DFT results

Task: estimate the optB88-vdW result for Hf3Al3C5 (space group P63/mmc).
Answer: D(E) averaged from about 0.4 eV below to about 0.4 eV above E$_{F}$ 0.082 states/eV per atom

Task: estimate the DFT (PBEsol) result for Ag$_{8}$K$_{2}$Te$_{3}$Se$_{3}$ (space group Pmm2, #25).
Answer: D(E) averaged from about 0.4 eV below to about 0.4 eV above E$_{F}$ 0.339 states/eV per atom

Task: estimate the DFT (PBEsol) result for Ta$_{3}$Ti$_{3}$C$_{4}$N$_{2}$ (space group P4mm, #99) (+1.2% shear strain between [110] and [001]).
Answer: D(E) averaged from about 0.4 eV below to about 0.4 eV above E$_{F}$ 0.358 states/eV per atom

Q: What does r2SCAN+rVV10 give for Mo$_{3}$TaS$_{2}$Te$_{6}$ (space group P-6m2, #187)?
A: The D(E) averaged from about 0.4 eV below to about 0.4 eV above E$_{F}$ is 0.398 states/eV per atom.